DFT results

[Cd(C3H3N2)(H2O)5]⁺(aq), octahedral, singlet, ligand bound by 1 ring N; ligand, in any protonation state: pyrazole
functional: ωB97M-V/SMD//B3LYP-D4 with no outer waters
Wiberg bond order from Cd to the ligand's ring N: 0.23
lowest Wiberg bond order from Cd to water: 0.08
highest Wiberg bond order from Cd to water: 0.11